{"formula": "Zr2PbGeS6Se2", "sg": "Cm", "case": "+1% biaxial strain in the (100) plane, other dimensions held", "xc": "HISS", "computed bandgap energy [eV]": 1.42}
{"formula": "LiSb3O4Cl2", "sg": "Amm2", "xc": "r²SCAN", "a-axis length [Å]": 5.294, "unit-cell edge length b [Å]": 5.305, "lattice constant c [Å]": 11.78, "calculated density [g cm⁻³]": 5.092, "average nearest-neighbor distance ⟨dNN⟩ [Å]": 2.325}